CrMoAs₂ (Pmc2₁), (110)-oriented surface, t_film = 11.6 Å; DFT (r2SCAN) (remark: doubtful: it includes the strain energy of another functional's geometry); surface energy σ 0.80 J m⁻²
Sc₂In₂S (R3̄m), (112̄0)-oriented surface, t_film = 8.7 Å; PET-MAD-S 1.6 (machine-learned potential); surface energy σ 0.92 J m⁻²
Ag₄CuZn₅ (P4/mmm), (110)-oriented surface, t_film = 4.2 Å; HISS (remark: doubtful: it includes the strain energy of another functional's geometry); surface energy σ 0.96 J m⁻²
Fe2Al (I41/amd), (110) surface, 6.3 Å film; HISS (remark: doubtful: it includes the strain energy of another functional's geometry); surface energy σ 1.96 J m⁻²